DFT results

La2Se3 [P21/m, monoclinic], calculated at 600 K / r²SCAN+rVV10 / lattice thermal conductivity (a): 1.1 W/(m K) / lattice thermal conductivity (b): 1.5 W/(m K) / lattice thermal conductivity (c): 0.98 W/(m K)
KSbSn [P63mc, hexagonal] / r²SCAN+SOC (remark: The undoped crystal's own electrons and holes change the coefficient by 10 μV/K or more up to 10¹⁸ per cm³ at 600 K and up to 10¹⁹ at 900 K, and the second set's often at heavier doping and lower temperature too. Those values, of which some even have their sign reversed, hang on the gap, and on giving electrons and holes the same relaxation time. r2SCAN usually makes a gap too narrow. HSE06 gives these bands a gap of 0.64 eV) / undoped conductivity over relaxation time (a, 300 K): 0.00013 ×10¹⁸ per Ω m s / undoped conductivity over relaxation time (a, 600 K): 0.047 ×10¹⁸ per Ω m s / undoped conductivity over relaxation time (a, 900 K): 0.44 ×10¹⁸ per Ω m s / undoped conductivity over relaxation time (c, 300 K): 0.00022 ×10¹⁸ per Ω m s / undoped conductivity over relaxation time (c, 600 K): 0.070 ×10¹⁸ per Ω m s / undoped conductivity over relaxation time (c, 900 K): 0.60 ×10¹⁸ per Ω m s